When orthorhombic PtPd3S4 (Fmmm, No. 69) is calculated with PET-OMAD-S (machine-learned potential), the isotropic shear modulus μ (Hill approximation) is 20.76 GPa, the polycrystalline Young's modulus (Hill) is 58.65 GPa, the maximum phonon frequency at Γ (simulation cell) is 425.7 1/cm, the ΔE_mix vs. P42/mmc PtS and P42/mmc PdS is -1.839 meV atom⁻¹, the νH is 0.412 and the polycrystalline P-wave velocity is 4.377 km/s.
When 4H-silicon carbide (P6_3mc, No. 186) (+3% biaxial strain parallel to (10-10)) is calculated with LDA (VWN), the calculated band gap Eg is 1.78 eV. Measurements on unstrained SiC (4H, P63mc) find a band gap of 3.23 eV (indirect).
When monoclinic SnPbSSe (P2/m, No. 10) (+1.6% (010) biaxial strain, out-of-plane dimension fixed) is calculated with r²SCAN+rVV10+SOC, the strain-induced change in total energy is 5.338 meV atom⁻¹ and the mean in-plane stress (negative in compression) is 1.914 GPa.
When triclinic In2MgSeS2Te (P1, No. 1) is calculated with GGA-PBEsol (remark: doubtful), the one-third of the trace of the high-frequency dielectric tensor is 6.926 and the n_avg (long-wavelength limit, mean over directions) is 2.632.
We ran PET-OMat-S (machine-learned potential) on Al4NP2As (R3m) and found that its V/N is 18.7 Å³/atom.
When trigonal Al2GaAs3 (P3m1, No. 156) (lattice parameters set to InAl2As3 values) is calculated with r²SCAN-L, the calculated band gap Eg is 0.93 eV.
We ran optPBE-vdW on cubic rubidium auride (RbAu) (Fm-3m, No. 225) (lattice parameters set to CsAu values) and found that its calculated band gap Eg is 2.44 eV.
When antiperovskite Sc3BIn (Pm-3m) is calculated with WC, the density of states within about 0.4 eV of the Fermi energy is 1.056 states/eV per atom.
When monoclinic GaInAg2Se2Te2 (C2, No. 5) is calculated with GGA-PBEsol (remark: without LO-TO splitting), the highest Γ-point phonon frequency is 219 1/cm.
We ran r²SCAN on Ca4La4IrRu (I4/mmm) and found that its ΔEf is -0.26 eV/atom.
When tetragonal Al6ZnCa (P4/mmm, No. 123) is calculated with HSE, the density of states within about 0.2 eV of the Fermi energy is 0.223 states/eV per atom.
When trigonal Ga2Al2P3Bi (P3m1, No. 156) is calculated with DFT-LDA, the V/N is 22.2 Å³/atom.
When orthorhombic Hg3ZnLa2Mg4 (Amm2, No. 38) is calculated with r²SCAN, the density of states within about 0.4 eV of the Fermi energy is 0.679 states/eV per atom and the maximum phonon frequency at Γ (simulation cell) is 262.8 1/cm.
We ran PET-OMAD-S (machine-learned potential) on tetragonal scandium tantalate (ScTaO4) (I-4m2, No. 119) (uniaxially strained by -0.75% along [001]) and found that its strain-induced change in total energy is 0.284 meV atom⁻¹ and its σ (uniaxial, tension positive) is -0.922 GPa.
We ran SG4 on tetragonal MgSrO2 (I4_1/amd, No. 141) and found that its V/N is 13.5 Å³/atom.
When monoclinic Mg2BaCs2S4 (C2/m, No. 12) is calculated with r²SCAN, the static k value is 8.4.